{"formula": "Al at the (11-24)[1-100] symmetric tilt grain boundary of hcp Ru", "case": "1 solute atom per 0.65 nm²", "xc": "PBEsol", "remark": "the same calculation in r2SCAN missed its lab check", "segregation energy at the most stable site, relative to a substitutional site in bulk Ru (negative = favorable segregation) [eV]": -0.59}
{"formula": "Mn at the coincidence interface of Ru(0001) with β-Si3N4(0001)", "case": "one impurity atom per 1.58 nm², near-coincidence match of 25:3 surface cells, in-plane rotation 30°, misfit accommodated by straining Si3N4 2.6% and 2.6%", "xc": "RPBE", "remark": "not checked against measurements; an idealized interface, with no sites tried inside the Si3N4", "segregation energy at the most stable site, relative to a substitutional site in bulk Ru (negative = favorable segregation) [eV]": -0.54}
{"formula": "Mn at the coincidence-site interface formed by Ru(0001) and 3C-SiC(111) with Si termination", "case": "solute on an Ru site 1.2 Å from the interface, one per 0.76 nm², 4:3 cell match, 30° rotation, SiC strain 1.4% and 1.4%", "xc": "r²SCAN", "remark": "not checked against measurements; an idealized interface, with no sites tried inside the SiC", "solute binding energy relative to a substitutional site in bulk Ru, negative if bound [eV]": -0.16}
{"formula": "silicon at the coincidence-lattice interface of ruthenium (0001) with the titanium-terminated (111) face of TiN", "case": "solute on an Ru site 1.2 Å from the interface, one per 1.01 nm², 16:13 cell match, 13.9° rotation, TiN strain 0.3% and 0.3%", "xc": "r²SCAN", "remark": "not checked against measurements; an idealized interface, with no sites tried inside the TiN", "solute binding energy relative to a substitutional site in bulk Ru, negative if bound [eV]": -0.61}
{"formula": "interfacial Ta at coincident Ru(0001)/low-quartz SiO2(0001) (O-terminated)", "case": "one impurity atom per 0.82 nm², near-coincidence match of 13:4 surface cells, in-plane rotation 13.9°, misfit accommodated by straining SiO2 -0.9% and -0.9%", "xc": "RPBE", "remark": "not checked against measurements; an idealized interface, with no sites tried inside the SiO2; a lower, rearranged form isn't counted", "segregation energy at the most stable site, relative to a substitutional site in bulk Ru (negative = favorable segregation) [eV]": -1.96}
{"formula": "interfacial Mo in the Ru(0001)/bcc-Ta(110) coincidence-lattice supercell", "case": "0.76 nm² of interface per solute atom, supercell with 6:5 surface cells, rotation angle 19.5°, in-plane strains in Ta of 0.2% and -1.8%", "xc": "RPBE", "remark": "not checked against measurements; an idealized interface, with no sites tried inside the Ta", "segregation energy at the most stable site, relative to a substitutional site in bulk Ru (negative = favorable segregation) [eV]": -0.10}